Simulation summary

## EuFe4Cm3O12 (space group Pm, no. 6)
r2SCAN+U results
magnitude of m_s(Eu) with SOC: 5.99 μ_B
magnitude of m_s(Fe) with SOC: 3.92 μ_B
absolute local spin moment on curium including SOC: 6.17 μ_B
net spin magnetic moment including spin–orbit interaction: 12.83 μB per formula unit

## Cs2PdPt3O6 (space group R-3m, no. 166)
r²SCAN results
m_e* (DOS): 10 m₀
electron effective density of states (Nc) at 300 K: 8.5e+20 per cm³
ΔE to next CB: 0.00 eV
m_h: 2.1 m₀
density-of-states mass m_d* for holes: 4.8 m₀
effective density of states for holes at T = 300 K: 2.7e+20 per cm³